First-principles data

Compound & Case & Method & Remark & Result \\
\hline
InP(100)-(2×2), ending in P dimers with one H each & etch step *PH + HCl(g) → Cl (on 2 In) + *PH-H (HCl splitting its H-Cl bond), 1.39 nm² cell & RPBE//r2SCAN+rVV10 & not checked against measurements & reactant adsorption energy before reaction (negative means binding) -0.04 eV; reaction energy referenced to the separated reactants -0.74 eV \\
amorphous ternary oxide containing indium and gallium in a mole ratio of 1 to 2 & O atom (bonded to 1 In and 2 Ga; 3.92 Å from the defect) at an O vacancy (charge +2; the missing O was bonded to 3 Ga; nearest metals Ga at 1.9 Å, Ga at 2.1 Å, Ga at 2.4 Å, Ga at 3.1 Å and In at 3.3 Å) & r²SCAN & not checked against measurements; a learned potential made the glass; without the cell's charged background, about 0.2 eV higher per unit of positive charge; with the core hole its sign may differ & initial-state ΔBE(O 1s) vs. the O mean in the defect-free film 0.46 eV; initial-state ΔBE(O 1s) vs. the same atom without the defect 0.66 eV \\
interstitial O at the (112)[1-10] symmetric tilt grain boundary in C11b MoSi2 & most stable interstitial site that displaces no host atom, one solute atom per 0.82 nm² & r²SCAN & not checked against measurements & solute segregation energy from a bulk interstitial position in MoSi$_2$ (negative for binding) -1.81 eV \\
Si–Si bond scission by OH⁻ in water for the silicon model cluster Si(SiH$_3$)$_3$–SiH$_3$ & 3 further explicit waters, etchant at 1 mol/L, associative path & PBE0-D3(BJ)/SMD//B3LYP-D4 & this method missed its lab check & ΔG of the reactant complex vs. separated reactants (25 °C) 35.6 kJ mol⁻¹; Gibbs free energy change at 25 °C from the separated reactants to transition state 1 (Si-O bond-forming step) 57.0 kJ mol⁻¹; ΔG of the first intermediate (adduct) vs. separated reactants at 25 °C 49.7 kJ mol⁻¹; relative Gibbs energy ΔG of INT2 (bond cleaved, incoming group bound to the central atom, 25 °C, separated reactants as zero) 48.2 kJ mol⁻¹; ΔG‡ for H transfer via TS3 measured from the separated reactants at 25 °C 63.3 kJ mol⁻¹; relative free energy of the product complex (PC) at 25 °C, with the sum of the isolated reactants set to zero -31.4 kJ mol⁻¹ \\
SiO$_2$(101) surface (α-cristobalite) bearing 4.9 OH/nm² as single silanols & reaction O-VOCl2* + H → O-VOCl* + HCl (ligand's removal by a hydrogen atom; following O-H* + VOCl3 → O-VOCl2* + HCl; the grafted V is bonded to one O of the surface), 1.63 nm² cell & ωB97M-V//r2SCAN+rVV10 & not checked against measurements & forward reaction barrier from the adsorbed state 0.12 eV; apparent barrier referenced to separated reactants 0.17 eV; reverse activation energy from the adsorbed products 2.71 eV; overall energy barrier including desorption (largest rise from any state to a later one) 0.36 eV \\
(21$\bar{3}$0)-oriented 180° domain wall in CuBr with the wurtzite structure & an IDB* with a kink every 2½ cells, whose step moves those kinks, at -3% biaxial strain across the polar axis & r²SCAN & not checked against measurements & polarization difference across the domain wall 67.6 μC/cm² \\
Cl-Si(100) surface (2×1, 1 Cl on each dimer atom) & etch step Cl(g) → Cl (on the site's own Si and its neighbour Si), with the surface's Si-Si (the named bond) parted (the first reaction of Cl• near the Si-Si dimer bond of (*Si)2(*SiCl)SiCl; doped with As; As in place of a subsurface Si, two bonds from the site), 1.18 nm² cell & rev-vdW-DF2//r2SCAN+rVV10 & not checked against measurements; a state is metallic, and so sensitive to the k-mesh; for very heavy doping, and the dopant's effect is uncertain by about 0.1 eV; without the halogen atom's spin-orbit coupling & ΔE$_{rxn}$ from isolated reactants to product -2.53 eV \\
GaN(0001) with 3 Cl per 4 outermost Ga atoms & reaction Ga* + Cl* + H2O(g) → Ga(OH)* + HCl(g) at a top Ga atom (originally bonded to 3 N and 2 Cl), 1.05 nm² cell & RPBE//r2SCAN+rVV10 & not checked against measurements; the polar slab has an unscreened field & ΔE$_{uptake}$ of the ligand 0.04 eV \\
CH$_3$CH$_2$I(ads) → CH$_2$CH$_2$I(ads) + H(ads) on MeCp-covered Rh(111) (1.9 MeCp/nm²) & 1.57 nm² cell & optB88-vdW//rev-vdW-DF2 & the same calculation in rev-vdW-DF2 missed its lab check on clean surfaces' barriers; only an estimate, as no saddle converged; a reactant or product has no intact minimum; further bonds break past the saddle & E$_{TS}$ − E$_{IS}$, with the adsorbed reactant as initial state 1.06 eV \\
unsupported ($\bar{1}$11) nanosheet comprising 8 cationic layers of m-Hf$_{0.5}$Zr$_{0.5}$O$_2$ (P21/c) & Hf and Zr in alternate planes, with 4 × (O replaced by 2 F) on each face per 44 Å² cell & r2SCAN+rVV10 & not checked against measurements & average bond length of surface F bonded to 1 cation 1.88 Å; average partial charge (Bader) on surface F attached to 1 cation -0.65 e; average metal–fluorine bond distance for surface F bonded to 2 cations 2.14 Å; average Bader charge on surface F atoms bonded to 2 cations -0.73 e; average metal–fluorine bond distance for surface F bonded to 3 cations 2.27 Å; average Bader charge on surface F atoms bonded to 3 cations -0.77 e \\
cleavage of HCN* into CH* and N* on Al$_3$Sc(111) with Al/Sc termination and 12.1 preadsorbed N per nm² & 1.16 nm² cell & RPBE//rev-vdW-DF2 & the surface itself rearranges; the layer rearranges into a higher form than its reference, and a lower one may exist; the layer rearranges into a lower form than its reference; the layer has a lower arrangement that the search missed; may include a further rebuilding of the surface & transition-state energy relative to the separately adsorbed products 2.35 eV \\
near-interface In–H complex (In on the Si site) in Si$_3$N$_4$/Si(001) & 3.9 Å into the Si from interface 1 & HISS & one site in one model; not checked against measurements & binding energy of H relative to a free H atom (positive if bound), charge state 0 before and after binding 3.38 eV; hydrogen binding energy referenced to the free atom for a Fermi level at the silicon valence band edge (positive when bound) 2.71 eV; energy gained on binding a free hydrogen atom when the Fermi level lies at silicon mid-gap 2.93 eV; H binding energy with respect to the isolated atom, Fermi energy at the conduction-band edge of Si (positive if binding is favourable) 2.23 eV \\